[PET-OMat-S (machine-learned potential)] Ga2PSb in P1, neutral Ga vacancy (site 5 of 6), 24-atom cell, from the pure elements: energy of formation = 2.4 eV